First-principles data

Formula, Functional, Zn-C distance to the leaving ligand in the reactant [Å], Total Wiberg-Mayer bond order to the leaving ligand, Relaxed force constant of the bond that breaks [N/m], Bader charge on the leaving ligand in the reactant [e], Electronic dissociation energy to unrelaxed fragments [kJ/mol]
gas-phase reaction ZnH(CF3) → ZnH + CF3, PBE0-D3(BJ), 1.983, 0.43, 205, -0.51, 326
gas-phase reaction ZnMe(CH2Ph) → ZnMe + CH2Ph, PBE0-D3(BJ), 1.948, 0.50, 210, -0.43, 305
the gas-phase reaction ZnMe(NEt2) → Zn(NEt2) + Me, PBE0-D3(BJ), 1.912, 0.63, 241, -0.37, 362
gas-phase reaction Zn(CF3)2 → Zn(CF3) + CF3, PBE0-D3(BJ), 1.975, 0.49, 209, -0.47, 309